Calculated properties

## β-BFO (Pnma)
harmonic phonons in HSE06 (as a correction to r²SCAN's, with PBEsol+U's Born charges) results
highest Γ-point phonon frequency without LO-TO splitting (HSE06): 632 1/cm
largest imaginary phonon frequency (HSE06, given as negative, 0 if none): -51 1/cm
HSE06 frequency of the softest zone-centre optic mode (negative when imaginary): -46 1/cm
phonon ω_min over cell-doubling q (HSE06, < 0 if imaginary): -51 1/cm
maximum phonon frequency (HSE06): 633 1/cm
experimental value: BiFeO3 (rhombohedral R3c): highest zone-centre phonon 525 cm⁻¹ (bulk sample, E mode, Raman spectroscopy)

## Rb3FeO3 (C2/m)
harmonic phonons in HSE06 (as a correction to r²SCAN's, with PBEsol+U's Born charges) results
highest Γ-point phonon frequency without LO-TO splitting (HSE06): 641 1/cm
HSE06 frequency of the softest zone-centre optic mode (negative when imaginary): 41 1/cm
phonon ω_min over cell-doubling q (HSE06, < 0 if imaginary): -9 1/cm
maximum phonon frequency (HSE06): 651 1/cm

## Sr3CuFe2O8 (Pmm2)
HSE06, harmonic results
highest Γ-point phonon frequency without LO-TO splitting (HSE06): 600 1/cm
largest imaginary phonon frequency (HSE06, given as negative, 0 if none): -271 1/cm
HSE06 frequency of the softest zone-centre optic mode (negative when imaginary): -15 1/cm
phonon ω_min over cell-doubling q (HSE06, < 0 if imaginary): -271 1/cm
maximum phonon frequency (HSE06): 603 1/cm